Computed values

| compound | space group | case | method | remark | geometry-optimised interlayer separation (layers 1 and 2 from the top) [Å] | geometry-optimised interlayer separation (layers 2 and 3 from the top) [Å] | geometry-optimised interlayer separation (layers 3 and 4 from the top) [Å] |
|---|---|---|---|---|---|---|---|
| Rh | Fm-3m | free-standing 3.08 nm thick (111) film, slab of 14 atomic layers, ordered H adlayer (8 atoms/nm²) on the top surface | DFT (r2SCAN) | magnetic here, unlike the bulk, perhaps spuriously | 2.186 | 2.183 | 2.200 |
| Al₃Hf | I4/mmm | free-standing 1.88 nm thick (101) film, tI8 D0₂₂ lattice, 21-layer slab cut 0.90 Å above the next Al layer, Al termination top and bottom | DFT (r2SCAN) | partly reconstructed from the ideal cut | 0.809 | 0.725 | 1.056 |